First-principles data

Q: What does DFT-LDA give for 6-layer MoS2 stacked AbA BcB CaC BcB AbA BcB from bottom to top (stacking listed bottom to top, anions in uppercase) (remark: not checked against measurements)?
A: The energy of the valence band top measured from the vacuum level above is -5.377 eV and the CBM energy referenced to the top-surface vacuum level is -4.619 eV.

Task: estimate the r2SCAN-D4/SMD//B3LYP-D4 result for the cleavage of the Si–N bond by aqueous H2F3⁻ in the Si(CH3)(NH2)2-NHSiH3 cluster model of SiCN (plus 3 explicit H2O, etchant conc. 1 M, proceeding associatively) (remark: this method missed its lab check).
Answer: Gibbs energy ΔG at 25 °C of the third intermediate (an adduct) referenced to infinitely separated reactants -57.8 kJ mol⁻¹, ΔG of adduct intermediate IM4 with respect to the separate reactants at 25 °C -35.8 kJ mol⁻¹, ΔG‡ of TS5 measured from the separated reactants (H-transfer step, 25 °C) -37.1 kJ mol⁻¹, ΔG(INT5, adduct) at 25 °C relative to separated reactants -34.2 kJ mol⁻¹, G_rel of the 6th TS (Si–N bond scission, T = 25 °C, zero at separated reactants) -27.4 kJ mol⁻¹ and product-complex free energy at 25 °C, referenced to the free reactants -79.0 kJ mol⁻¹